{"formula": "Sc-Hf compound Sc2Hf", "sg": "#12", "xc": "DFT-r2SCAN", "density [g/cm³]": 6.25, "cohesive energy [eV/atom]": 4.79, "states at Fermi level [per eV per atom]": 0.754}
{"formula": "BaRh2GeSi", "sg": "I4mm", "xc": "DFT-r2SCAN", "net moment [μB per atom]": 0.00}
{"formula": "lead chromium vanadium oxide (Pb5Cr2V2O16)", "sg": "#5", "xc": "r2SCAN+rVV10", "density [g/cm³]": 6.56, "energy above competing phases [meV/atom]": 52, "cohesive energy [eV/atom]": 5.05}
{"formula": "lanthanum palladium arsenide (LaPdAs)", "sg": "#194", "xc": "DFT-r2SCAN", "net moment [μB per atom]": 0.00}
{"formula": "praseodymium cobalt germanide (PrCoGe)", "sg": "#129", "case": "(0 0 1) facet", "xc": "DFT-r2SCAN", "surface energy [J/m²]": 0.51}
{"formula": "silver tungsten sulfide (Ag2WS4)", "sg": "#121", "xc": "DFT-r2SCAN", "density [g/cm³]": 4.91, "energy above competing phases [meV/atom]": 63, "cohesive energy [eV/atom]": 4.03}
{"formula": "actinium gallium silicide (AcGaSi)", "sg": "#198", "case": "(1 1 1) facet", "xc": "DFT-r2SCAN", "surface energy [J/m²]": 0.94}
{"formula": "GaAs (Be doping 10^15.5/cm³, N doping 10^17.5/cm³, growth temp. 600°C, anion share 0.5)", "xc": "r2SCAN", "log10 of the holes per cm³": 15.50, "supersaturation [eV]": 1.08}